Computed values

When H_i in a-In-Ga-Mg-O (In:Ga:Mg = 1:1:1) (mean over samples) is calculated with HSE06 + transition-state theory with r2SCAN prefactors (remark: a learned potential made the glass; the activation energy is too high, to judge by measurements on In-Ga-Zn oxides), the Arrhenius activation energy of the defect diffusivity (q = +1, 100–400 °C) is 1.39 eV.

We ran HSE06 + transition-state theory with r2SCAN prefactors on interstitial hydrogen in amorphous indium hafnium oxide (In:Hf = 5:1) (mean over samples) (remark: a learned potential made the glass; the activation energy is too high, to judge by measurements on In-Ga-Zn oxides) and found that its Arrhenius activation energy of the defect diffusivity (q = +1, 100–400 °C) is 1.25 eV.